We ran r²SCAN+rVV10 on a Br atom (bonded to 3 Ir of the surface) of reacted HBr (split into Br (on Ir) and H (on Ir)) on pristine Ir(111) (adsorption density 0.98 nm⁻²) (remark: other products may be lower) and found that its minimum adsorbate–substrate bond length d(Br–Ir) is 2.57 Å, its largest Br(adsorbate)–Ir(surface) bond distance is 2.60 Å and its vertical distance above the highest heavy atom of the adsorbate-free surface is 2.0 Å.